Computed values

Within rev-vdW-DF2, a single-atom Cl adsorbate on the Se face of unsupported Janus 2H MoSSe monolayer (remark: not checked against measurements) is found to have a binding energy of the free neutral atom to the sheet (positive if bound) of 1.12 eV. Within rev-vdW-DF2, an adatom of Ni on free-standing puckered monolayer GeS (remark: the same atoms are lower as another defect; not checked against measurements) is found to have a binding energy of the free neutral atom to the sheet (positive if bound) of 3.56 eV. an adatom of W on free-standing monolayer WSe2 (2H) under 2% biaxial compression was studied in r²SCAN+rVV10 (remark: the same atoms are lower as another defect; not checked against measurements), where its binding energy of the free neutral atom to the sheet (positive if bound) equals 1.11 eV. niobium adatom on a free-standing trigonal-prismatic (2H) WS₂ monolayer was studied in r²SCAN+rVV10 (remark: the same atoms are lower as another defect; not checked against measurements), where its binding energy of the free neutral atom to the sheet (positive if bound) equals 2.08 eV. K adatom on freestanding monolayer 1T-HfSe₂ was studied in r²SCAN+rVV10 (remark: depends on the cell's size; not checked against measurements), where its binding energy of the free neutral atom to the sheet (positive if bound) equals 2.74 eV.